triclinic Ag3AuAl4S2Te6 in P1, No. 1
functional: vdW-DF-cx
remark: doubtful: it includes the strain energy of another functional's geometry
E_mix (ref. Ag2Al2STe3 and Au2Al2STe3, both P1): 9.986 meV per atom